## orthorhombic Ge$_{2}$Si$_{2}$C (No. 44), external pressure of 4 GPa
r2SCAN+rVV10 results
density of states within about 0.2 eV of the Fermi energy: 0.071 states/eV per atom

## orthorhombic CuAl (No. 63)
DFT-LDA results
density of states within about 0.2 eV of the Fermi energy: 0.253 states/eV per atom
average band velocity magnitude at E$_{F}$: 10.66 10⁵ m/s